neodymium cobalt phosphide (NdCo₅P₃) (space group Pnma) by DFT-r2SCAN → DOS at the Fermi level 0.25 per eV per atom
Dy₂OS₂ (space group P2₁/c) by r2SCAN shifted to the HSE06 gap → long-wavelength refractive index 2.37, ion-clamped dielectric constant 5.62, refractive index at 589 nm 2.47, long-wavelength Δn 0.069, refractive-index anisotropy at 589 nm 0.080, constringence 19
Ti-Mo-Rh compound Ti₂Mo₂Rh (space group I4/mmm) by DFT-r2SCAN → Ti 3d orbital occupancy per atom 2.8, DOS-weighted average of E − E_F over occupied Ti 3d states -2.27 eV, Mo 4d orbital occupancy per atom 5.3, DOS-weighted average of E − E_F over occupied Mo 4d states -2.47 eV, Rh 4d orbital occupancy per atom 8.3, DOS-weighted average of E − E_F over occupied Rh 4d states -3.46 eV
Y-Mn-Co compound Y₂MnCo₂ (space group Immm) by DFT-r2SCAN → resistivity–mean free path product along the worst axis 43.0 ×10⁻¹⁶ Ω m²